DFT results

With r²SCAN, we obtain for an excess Mo atom in non-crystalline MgAl2O4 (charge +3, mean over cells) (remark: not checked against measurements; a learned potential made the glass) an energy barrier to migrate 10 Å from the most stable site of 3.29 eV.

Calculations on an extra Be atom in organosilicate glass (SiCOH) with two methyl groups to three Si (charge 0, mean over cells) with PBEsol on r2SCAN geometries (remark: not checked against measurements; the glass is a bond-switching model; charge or spin leaves the guest in some cells; a lower path may be missing) yield an energy barrier to migrate 10 Å from the most stable site of 3.22 eV.

With r²SCAN, we obtain for an excess Ir atom in non-crystalline MgSiO3 (charge 0, mean over cells) (remark: not checked against measurements; a learned potential made the glass) an energy barrier to migrate 10 Å from the most stable site of 2.36 eV.

With PBEsol on r2SCAN geometries, we obtain for an excess Ag atom in non-crystalline HfSiO4 (charge 0, mean over cells) (remark: not checked against measurements; a learned potential made the glass; charge or spin leaves the guest in some cells) an energy barrier to migrate 10 Å from the most stable site of 1.15 eV.

With DD-PBE0 on r2SCAN geometries, we obtain for an extra Mo atom in amorphous Zr2Al2O7 (charge +3, mean over cells) (remark: not checked against measurements; a learned potential made the glass; a lower path may be missing) an energy barrier to migrate 10 Å from the most stable site of 4.86 eV.

With r2SCAN+rVV10 on r2SCAN geometries, we obtain for an excess Rh atom in non-crystalline Al2SiO5 (charge 0, mean over cells) (remark: not checked against measurements; a learned potential made the glass) an energy barrier to migrate 10 Å from the most stable site of 1.96 eV.

With HSE06 on r2SCAN geometries, we obtain for an excess Al atom in non-crystalline Hf2Si2O5N2 (charge +1, mean over cells) (remark: not checked against measurements; a learned potential made the glass; a lower path may be missing; charge or spin leaves the guest in some cells) an energy barrier to migrate 10 Å from the most stable site of 3.72 eV.

Calculations on an interstitial Mn solute atom in organically modified silicate glass (SiCOH) with two methyl groups to every three Si (charge 0, mean over cells) with HSE06 on r2SCAN geometries (remark: not checked against measurements; the glass is a bond-switching model) yield an energy barrier to migrate 10 Å from the most stable site of 2.38 eV.